Relaxed structures from a DFT study of the aqueous cleavage of the Al-N bond of AlF2(H2O)-NHAl(OH)2(H2O) (a cluster model of AlN) by HF; 3 further explicit waters

They can include metastable forms and fragments. Learned potentials proposed many of the starting structures.

The reactants' complex (2 Al, 3 F, 14 H, 1 N and 7 O atoms, singlet), relaxed in B3LYP-D4 in a continuum of water:
27
pbc="F F F"
O -1.371 -2.027 -0.53
Al -1.108 -0.547 0.351
O -2.399 0.122 1.317
O 0.25 -0.726 1.547
N -0.512 0.715 -0.96
Al 1.321 0.79 -1.416
O 1.989 -0.874 -1.402
F 1.525 1.443 -2.961
F 2.145 1.694 -0.235
F 2.295 -1.856 0.774
O -1.551 2.544 2.258
O 0.382 -2.599 -2.47
O 1.018 1.621 2.333
H -1.741 -2.797 -0.077
H -3.284 0.183 0.933
H 1.102 -1.244 1.265
H 0.572 0.157 1.945
H -1.052 0.548 -1.819
H 2.182 -1.317 -0.448
H 1.431 -1.558 -1.91
H -0.806 1.651 -0.65
H -1.725 3.207 1.573
H -1.937 1.7 1.907
H -0.342 -2.439 -1.802
H 0.015 -2.329 -3.326
H 0.137 2.077 2.304
H 1.464 1.862 1.499

The products' complex (2 Al, 3 F, 14 H, 1 N and 7 O atoms, singlet), relaxed in B3LYP-D4 in a continuum of water:
27
pbc="F F F"
O 1.02 0 2.717
Al 0.339 -0.84 1.356
O -0.193 -2.487 1.453
O -1.086 0.08 0.719
N 1.718 -0.634 0.017
Al -0.848 0.335 -2.792
O -1.937 -0.451 -1.657
F -0.572 1.968 -2.357
F 0.645 -0.484 -2.662
F -1.411 0.273 -4.39
O -0.607 2.571 0.363
O 1.765 2.445 1.714
O -1.289 -3.135 -1.049
H 0.545 0.02 3.558
H 0.414 -3.162 1.784
H -0.946 1.096 0.64
H -1.49 -0.195 -0.177
H 2.441 -1.359 0.086
H -0.899 -2.99 -0.159
H 2.202 0.266 0.111
H 1.354 -0.668 -0.95
H 0.289 2.646 0.779
H -1.537 -2.232 -1.339
H 1.898 3.116 2.4
H 1.543 1.61 2.198
H -2.892 -0.327 -1.76
H -0.466 2.536 -0.604

An intermediate (2 Al, 3 F, 14 H, 1 N and 7 O atoms, singlet), relaxed in B3LYP-D4 in a continuum of water:
27
pbc="F F F"
O -3.03 1.159 0.436
Al -1.661 0.188 -0.014
O -0.941 -0.241 1.608
O -1.927 -1.302 -0.895
N -0.369 1.153 -1.024
Al 1.524 1.174 -0.598
O 1.785 -0.396 -1.817
F 2.515 2.079 -1.68
F 1.283 2.518 0.56
F 2.284 0.177 0.612
O 0.972 -1.991 1.497
O 0.397 -2.553 -1.149
O 0.095 1.807 2.808
H -3.533 1.607 -0.256
H -0.234 -0.975 1.618
H -2.642 -1.885 -0.602
H -0.574 0.539 2.149
H -0.481 0.865 -2.002
H 1.295 -1.248 -1.611
H 1.649 -0.227 -2.763
H -0.666 2.136 -1.001
H 0.796 -2.417 0.628
H 1.627 -1.295 1.269
H -0.535 -2.189 -1.127
H 0.386 -3.332 -1.725
H 0.553 2.183 2.015
H -0.567 2.467 3.066

An intermediate (2 Al, 3 F, 14 H, 1 N and 7 O atoms, singlet), relaxed in B3LYP-D4 in a continuum of water:
27
pbc="F F F"
O 0.484 -1.786 1.797
Al -0.894 -1.519 0.402
O -2.025 -2.66 1.117
O 0.28 -1.996 -0.87
N -0.897 0.354 0.781
Al -0.081 1.652 -0.502
O 1.246 0.366 -1.257
F -1.188 1.064 -1.816
F -1.111 3.021 -0.057
F 1.231 2.095 0.66
O 2.287 0.105 2.042
O -2.251 -1.156 -1.055
O 0.776 2.914 -1.857
H 0.91 -2.657 1.821
H -1.767 -3.057 1.959
H -0.11 -2.273 -1.71
H 0.957 -0.607 -1.184
H -0.498 0.551 1.702
H 3.138 -0.115 1.632
H 2.112 0.423 -0.825
H -1.872 0.66 0.861
H 1.22 -1.098 1.879
H 1.941 0.88 1.53
H -1.992 -0.295 -1.487
H -3.174 -1.062 -0.771
H 1.063 2.521 -2.698
H 0.215 3.671 -2.093

The products' complex (2 Al, 3 F, 14 H, 1 N and 7 O atoms, singlet), relaxed in B3LYP-D4 in a continuum of water:
27
pbc="F F F"
O 0.782 1.574 -0.456
Al 1.542 0.151 -1.249
O 3.255 0.061 -1.691
O -1.48 0.938 0.606
N 1.136 0.837 -3.138
Al -1.688 -0.557 1.852
O -2.112 0.754 3.334
F 0.034 -0.246 2.286
F -3.41 -0.51 1.452
F -1.826 -1.928 2.959
O 1.954 -0.472 0.612
O 0.462 -1.276 -1.424
O -1.233 -1.778 0.411
H 0.596 2.344 -1.009
H 3.869 -0.207 -0.996
H -2.151 1.002 -0.09
H -0.581 1.191 0.192
H 1.628 1.714 -3.34
H -1.054 -2.682 0.714
H 0.142 1.018 -3.306
H 1.436 0.174 -3.859
H 1.21 -0.403 1.279
H -1.399 1.365 3.586
H 0.037 -1.426 -2.279
H -0.542 -1.563 -0.323
H -2.903 1.301 3.2
H 2.295 -1.377 0.677

The reactants' complex (2 Al, 3 F, 14 H, 1 N and 7 O atoms, singlet), relaxed in B3LYP-D4 in a continuum of water:
27
pbc="F F F"
O 0.583 -2.391 1.341
Al -0.027 -0.847 1.912
O -1.833 -0.709 1.614
O 0.273 -0.675 3.615
N 0.677 0.478 0.774
Al 1.411 0.198 -1.084
O 2.175 -1.519 -0.482
F 1.918 -0.237 -2.728
F 2.887 1.096 -0.692
F -2.582 -0.074 -0.579
O 0.602 1.891 -1.722
O -0.29 -0.69 -1.545
O -1.866 2.424 -0.979
H 0.814 -3.086 1.971
H -2.448 -1.319 2.05
H -2.218 -0.439 0.659
H -0.378 -0.877 -2.492
H -0.014 1.233 0.704
H 1.627 -2.02 0.205
H 2.374 -2.132 -1.206
H 1.463 0.917 1.265
H 1.145 2.668 -1.514
H -0.345 2.125 -1.471
H -1.2 -0.443 -1.201
H -0.092 0.089 4.082
H -2.417 2.819 -1.671
H -2.239 1.517 -0.827
